Calculated properties

trigonal PdAu3Ga6 in P3m1, No. 156, at p = 4 GPa by r²SCAN -> electronic DOS in a window of about ±0.2 eV centered on the Fermi energy 0.285 states/eV per atom
Hg4ZnSeTe4 in R3m, +1% uniaxial strain along [0001] by GGA-PBEsol -> ΔE vs. the undeformed cell 0.583 meV per atom, applied uniaxial stress (σ > 0 for tension) 0.591 GPa